## CdMg3Te4 [P-43m, no. 215], ruthenium interstitial defect, ordered alloy, at the chemical-potential limit that minimizes the defect formation energy, μ_Ru = 0 eV referenced to the element
r2SCAN+rVV10 with HSE06 band edges results
remark: a lower state may be missing; not checked against measurements
formation energy (charge +2, Fermi level at VBM): 1.21 eV
formation energy (charge +1, Fermi level at VBM): 1.76 eV
formation energy (charge 0, Fermi level at VBM): 3.32 eV
formation energy (charge -1, Fermi level at VBM): 5.74 eV
formation energy (charge -2, Fermi level at VBM): 8.65 eV
defect formation energy with EF halfway between the VBM and CBM: 3.14 eV

## H2 dissociation (H2* → 2 H*) on Ir(111) with 7.8 preadsorbed NH per nm², surface cell area 1.03 nm²
rev-vdW-DF2 results
remark: this method missed its lab check on clean surfaces' barriers; the layer has a lower arrangement that the search missed; the barrier may be too high, as the path starts above the reactants' lowest state; counts from the reactant's rearranged layer; the top may be too high, as its layer is in a higher form than the reactant's; the saddle is mainly another motion than the bond's breaking
TS energy vs. gas-phase reactant: 0.52 eV

## sphalerite zinc telluride, magnesium substitutional on zinc, neutral defects at 1e20 cm⁻³
HSE06 (partly with r2SCAN force constants) + T-matrix and Boltzmann transport results
remark: the same calculation in r2SCAN missed its lab check; the change in the bonds probably reaches beyond the atoms calculated
lattice thermal conductivity (T = 300 K, boundary mean free path Λb = 20 nm): 2.83 W/m·K
lattice thermal conductivity (T = 300 K, boundary mean free path Λb = 100 nm): 5.95 W/m·K
lattice thermal conductivity (T = 300 K, boundary mean free path Λb = 1000 nm): 11.5 W/m·K

## amorphous In-Ga oxide (In:Ga = 3:1), In atom (bonded to 6 O at 2.06 to 2.47 Å), defect-free, quenched sample 7
r2SCAN with semicore states results
remark: such values missed their lab check, which had only other elements; a learned potential made the glass
indium-115 quadrupolar coupling C_Q: 355 MHz

## reaction Rh(hfac)(CO)2(g) + AlH3(N(CH3)3)(g) → Rh(s) + AlH2(hfac)(g) + N(CH3)3(g) + 2 CO(g) + 1/2 H2(g), hfac: hexafluoroacetylacetonate
RPBE//rev-vdW-DF2 results
remark: this method missed its lab check, putting depositions too far uphill
ΔE_elec of reaction: 0.20 eV
free energy of reaction, ΔGr, at 200 °C and a partial pressure of 1 bar for each gas: -1.66 eV
free energy of reaction, ΔGr, at 300 °C and a partial pressure of 1 bar for each gas: -2.01 eV
free energy of reaction, ΔGr, at 400 °C and a partial pressure of 1 bar for each gas: -2.36 eV

## monoclinic zirconia [P2_1/c, no. 14], nitrogen–lanthanum defect pair (N_O–La_Zr), charge 0, on the O site with 4 Zr at 2.15 to 2.27 Å, atom: O with 2 Zr at 1.99 to 2.10 Å and 1 La at 2.29 Å, 2.3 Å from the defect
HSE06 ΔSCF on r2SCAN geometries results
remark: such values missed their lab check
oxygen 1s core-electron binding energy minus its value at the same site in the defect-free lattice: -0.44 eV
O 1s core-level shift with respect to the site-averaged pristine bulk value: -0.69 eV

## amorphous Ge2As3Se5 with one added Mo atom, defect charge +2, EF at mid-gap, mean over cells (lowest-energy site in each)
DD-PBE0 on r2SCAN geometries results
remark: not checked against measurements; a learned potential made the glass; the guest binds to a flaw of the glass in some cells
incorporation energy relative to an isolated Mo atom: -4.28 eV

## clean GaSb(110), neutral In atom on Ga's site, 1.58 nm² cell
HSE06-D3(BJ)//r2SCAN+rVV10 results
remark: r2SCAN+rVV10 missed its lab check
E(top layer) − E(layer 6): -0.17 eV
segregation energy from the 6th to the 2nd atomic layer, negative if favorable: -0.08 eV
E_seg(6→3), negative = favourable: -0.01 eV
E_seg(6→4), negative = favourable: 0.00 eV

## underdense amorphous InGaZnO4 of density 5.53 g/cm³, O atom (bonded to 4 Zn; to 5 Zn without the defect; 3.41 Å from the defect) at an O vacancy (charge +2; the missing O was bonded to 1 In, 1 Ga and 2 Zn; nearest metals Zn at 1.5 Å, Ga at 2.3 Å, In at 2.4 Å, Ga at 3.2 Å and Zn at 3.3 Å)
DFT (r2SCAN) results
remark: such values missed their lab check; a learned potential made the glass
¹⁷O quadrupolar coupling constant C_Q: -1.97 MHz
EFG asymmetry parameter η: 0.81

## clean (110) surface of molybdenum, band of the antisymmetric C-H stretch of CH3 bonded to Si (2 modes per cell) at the reacting site after the step SiMe3(NMe2) → SiMe3* + NMe2*, cell area 1.1 nm²
r2SCAN+rVV10 results
remark: such values missed their lab check in r2SCAN+rVV10; the product may have lower forms
mean harmonic wavenumber weighted by IR intensity: 3080 cm-1
Morse estimate of the anharmonic vibrational wave number: 2952 cm-1
harmonic frequency with H replaced by D: 2277 cm-1

## ZnMgO2 [Pmc2_1, no. 26], chromium substitutional on magnesium, ordered structure, atoms exchanged with the bulk elements
rev-vdW-DF2 with HSE06 band edges results
remark: not checked against measurements
defect formation energy with EF halfway between the VBM and CBM: 1.57 eV
equilibrium charge state for a mid-gap Fermi level: 2 e

## transition state for the gas-phase protolysis reaction SiHCl2OH + H2O → SiHCl(OH)2 + HCl, singlet reaction channel
ωB97X-D3(BJ) results
imaginary frequency magnitude: 190 cm-1
Σq_Hirshfeld (atoms of reactant 1): -0.26 e

## InN (indium nitride) [P6_3mc, no. 186], wurtzite-type, sheared along [1-100] on (0001) with the remaining stresses relaxed to zero
RPBE results
remark: not checked against measurements
γ_eng at τ_peak: 35 %

## germanium-I, carbon–carbon defect pair (C_Ge–C_Ge), spin magnetic moments of 0 and 1 μB in charge states -2 and -3, respectively, metastable in charge state -2
hybrid DFT (HSE06) results
remark: the pair isn't bound at some charges; such barriers missed their lab check, and real ones can be far lower
classical electron trapping barrier from configuration-coordinate potential energy curves, defect charge -2 before capture: 0.00 eV
electron capture barrier from Marcus theory (initial charge state -2): 0.00 eV

## intermediate in the aqueous cleavage of the Si-O bond of Si(OH)3-OH by acid hydrolysis with H3O⁺, 4 further explicit waters, etchant at 1 mol/L, associative path; at this point: adduct
B3LYP-D4/C-PCM results
Si-O bond distance (bond to the leaving group): 1.861 Å

## amorphous Nb2O5, one triplet O2 molecule, at one cell's lowest site, centred 2.68 Å from the nearest atom of the undisturbed glass, closest contact O to O 2.68 Å
PBE0-D3(BJ) on r2SCAN+rVV10 geometries results
remark: not checked against measurements; a learned potential made the glass; the search can miss sites where the gas takes an electron or reacts
ΔE_sol (free gas → dissolved state, negative if exothermic): 0.09 eV